DFT results

Formula	Space group	Case	Theory	Result
Al3AsSb2	No. 119	-	HSE	lattice constant a 4.251 Å; lattice constant c 18.00 Å; density 4.079 g/cm³; mean distance to the nearest neighbour 2.582 Å; shortest distance between two atoms 2.519 Å
VCuAl	No. 129	-	r²SCAN	lattice constant a 3.067 Å; lattice constant c 8.435 Å; density 5.923 g/cm³; mean distance to the nearest neighbour 2.507 Å; shortest distance between two atoms 2.435 Å
InGa2Al4N7	R3m	S substituting for N (site 5 of 7), 1 in 21	r²SCAN	lattice constant a 3.187 Å; lattice constant c 55.89 Å; mean distance from the doped site to its 4 nearest neighbours 2.353 Å; change in volume per atom 2.784 %
BaAu2Sn	P63/mmc	-	r²SCAN	lattice constant a 4.781 Å; lattice constant c 11.27 Å
Mg6Pd2Zn	No. 164	-	r²SCAN	lattice constant a 4.624 Å; lattice constant c 8.633 Å
Mg3Cd3STe5	No. 156	Ga at the Cd position (Ga_Cd) (next to 3 S and 1 Te), 1 of 12 replaced	r²SCAN	lattice constant a 4.528 Å; lattice constant c 22.10 Å; mean distance from the doped site to its 4 nearest neighbours 2.656 Å; change in volume per atom -0.160 %
Hg5Zn3Te8	P1	Bi substituting for Te (site 2 of 8), 1 in 16	r²SCAN	lattice constant a 4.472 Å; lattice constant b 10.23 Å; lattice constant c 11.98 Å; mean distance from the doped site to its 4 nearest neighbours 2.813 Å; change in volume per atom 0.243 %
In3Al2N4As	No. 8	Ge at the Al position (Ge_Al) (next to 1 N), 1 of 6 replaced	r²SCAN	lattice constant a 6.119 Å; lattice constant b 3.533 Å; lattice constant c 14.74 Å; mean distance from the doped site to its nearest neighbour 1.892 Å; change in volume per atom 0.841 %
Sc4SeS3	Pm-3m	-	r²SCAN	lattice constant a 5.285 Å
YAlO3 perovskite	-	Mo at the Al position (Mo_Al), 1 of 8 replaced	HSE	lattice constant a 5.403 Å; lattice constant b 7.423 Å; lattice constant c 5.198 Å; mean distance from the doped site to its 6 nearest neighbours 2.061 Å; change in volume per atom 2.911 %
Ga8P2As5Sb	Pm	Al substituting for Ga (site 5 of 8), 1 in 16	r²SCAN	lattice constant a 6.930 Å; lattice constant b 3.999 Å; lattice constant c 13.18 Å; mean distance from the doped site to its 4 nearest neighbours 2.451 Å; change in volume per atom 0.053 %
Mo3VS6Se2	No. 187	-	r²SCAN+rVV10	lattice constant a 3.206 Å; lattice constant c 25.09 Å
RbNaIrF6	P312	-	r²SCAN	lattice constant a 5.687 Å; lattice constant c 5.923 Å
CaTiF6	No. 12	Lu at the Ca position (Lu_Ca), 1 of 4 replaced	r²SCAN	lattice constant a 10.09 Å; lattice constant b 5.810 Å; lattice constant c 5.814 Å; mean distance from the doped site to its 6 nearest neighbours 2.141 Å; change in volume per atom -0.698 %
Zr4TiZn	No. 65	-	r²SCAN	lattice constant a 4.383 Å; lattice constant b 12.97 Å; lattice constant c 4.342 Å; density 6.432 g/cm³; mean distance to the nearest neighbour 2.994 Å; shortest distance between two atoms 2.987 Å
BaZrO3	No. 140	Au at the Zr position (Au_Zr), 1 of 8 replaced	GGA-PBEsol	lattice constant a 5.909 Å; lattice constant c 8.309 Å; mean distance from the doped site to its 6 nearest neighbours 2.088 Å; change in volume per atom -0.445 %